First-principles data

Q: What does r²SCAN give for ScSbO4 in C2/m?
A: The εs is 10.3.

Q: What does r²SCAN give for BeMgSe2 in C2?
A: The εs is 7.8.

Q: What does PBEsol+D4 give for CsBrCl2 in P63/mmc?
A: The εs is 5.6.

Task: estimate the GGA-PBEsol result for AlN in Fm-3m (-3.6% biaxial strain in the (001) plane, other dimensions held).
Answer: εs 15.4
When unstrained AlN (wurtzite, P63mc) is measured, the static permittivity is 8.5 (approximate).